DFT results

With PET-OMat-S (machine-learned potential), we obtain for C2CdGeRe6 (No. 123) a lowest zone-centre optic mode frequency (negative when imaginary) of -113.1 cm-1. Calculations on BiO6Pb2Ta (No. 123) with DFT-PBE (remark: without LO-TO splitting) yield a highest phonon wavenumber at q = 0 (without LO–TO splitting) of 718 cm-1. With DFT (LDA), we obtain for S3Se5W4 (No. 8) (remark: doubtful: it includes the strain energy of another functional's geometry) a formation energy per atom of -0.75 eV atom⁻¹. Calculations on Li3NbO8V3 (No. 12) ((001) biaxial strain, ε = -3%) with DFT-PBE yield a net spin moment of 0.10 μ_B/atom. With DFT-PBEsol, we obtain for AgCoCuSn (No. 25) a calculated E_gap of 0.00 eV. Calculations on AlCGaO (No. 156) with MACE-MPA-0 (machine-learned potential) (remark: doubtful: it relaxed to a cell whose proportions differ from the given one's by over 8%) yield a formation energy per atom of -0.93 eV atom⁻¹. With DFT-PBEsol, we obtain for GaN6Sc2Y3 (No. 8) a formation energy per atom of -1.58 eV atom⁻¹. With PET-MAD-S 1.6+D3(BJ) (machine-learned potential), we obtain for CuAu-ordered AlGaN2 (uniaxial strain ∥ [001]: +3%) an atomic volume of 10.9 Å³ per atom. Calculations on C2Li2Pt (No. 164) (uniaxial strain ∥ [11-20]: +1%) with DFT-PBE yield an average DOS within approximately ±0.2 eV of the Fermi level of 0.023 states/eV per atom, a strain-induced change in total energy of 0.082 meV atom⁻¹ and a σ_uniaxial (tensile > 0) of 0.268 GPa. Calculations on Hg2SeTe (No. 3) with GLLB-SC yield a calculated E_gap of 0.74 eV. With DFT-PBE, we obtain for Hg2MgTe3 (No. 119) (uniaxially strained by -2.4% along [110], zero transverse strain) a calculated min. direct gap of 0.176 eV. Calculations on In2LaNi (No. 65) with revPBE yield a formation energy per atom of -0.36 eV atom⁻¹. With DFT-PBE, we obtain for MoC2 (P6222) an atomic volume of 8.8 Å³ per atom. With DFT-PBEsol, we obtain for GeO7Sc2Si (No. 8) an electron band mass of 2.46 m_0. Calculations on ZrVS2Se2 (Pm) (+1% uniaxial strain along [001]) with PBE+D3(BJ) yield a d_max from Se to its first coordination shell of 2.678 Å and a ⟨ε⊥⟩ of -0.226 %. With GFN1-xTB (tight binding), we obtain for 4H-Cu a K0 of 73 GPa. Experimentally, Cu (Fm-3m) has a bulk modulus of 140 GPa (293 K, soft).